Calculated properties

A neutral Ti-on-Nb antisite in Y2TiNbSi2 (P-4m2) (24-atom cell) was studied in mBEEF, where its DOS near EF (about ±0.4 eV) equals 0.632 states/eV per atom and its largest local spin magnetic moment μ_spin equals 0.901 Bohr magnetons.

Within optB88-vdW, a neutral yttrium vacancy (VY) in AlIr2TiY (#119) (calculated in a cell of 25 atoms) is found to have a DOS near EF (about ±0.4 eV) of 0.679 states/eV per atom.

Within HISS, a neutral fluorine vacancy (VF) (site 2 of 2) in CdKFr2F6 (#87) (calculated in a cell of 30 atoms) (remark: doubtful: a label or description may not fit the structure that was computed) is found to have a DOS near EF (about ±0.4 eV) of 0.462 states/eV per atom.

WNbTa2S8 (#156) was studied in BEEF-vdW, where its DOS near EF (about ±0.4 eV) equals 0.508 states/eV per atom.

Ba substituting for Ca in CaIrFeGe2 (I-4m2) (1 in 5) was studied in HSE06, where its DOS near EF (about ±0.4 eV) equals 0.319 states/eV per atom, its spin polarisation of the electronic states near the Fermi level equals 20.60 %, its total magnetization of the cell equals 16.22 Bohr magnetons and its largest local spin magnetic moment μ_spin equals 3.259 Bohr magnetons.

A neutral N-on-C antisite in Sc4CN (C2/m) (36-atom cell) was studied in PBEsol, where its DOS near EF (about ±0.4 eV) equals 0.711 states/eV per atom.

Silver replacing nickel (AgNi) (next to 4 Fe, 4 Ni and 4 Zn) in Zn3Ni4Fe (#123) (25% Ag doping) was studied in r2SCAN, where its DOS near EF (about ±0.4 eV) equals 0.475 states/eV per atom, its spin polarisation of the electronic states near the Fermi level equals -33.72 %, its total magnetization of the cell equals 3.454 Bohr magnetons and its largest local spin magnetic moment μ_spin equals 3.138 Bohr magnetons.

Within rMS-RPBEl, platinum replacing iridium (PtIr) in Al4Cu2NiIr (#35) (on 1 of 4 sublattice sites) is found to have a DOS near EF (about ±0.4 eV) of 0.273 states/eV per atom.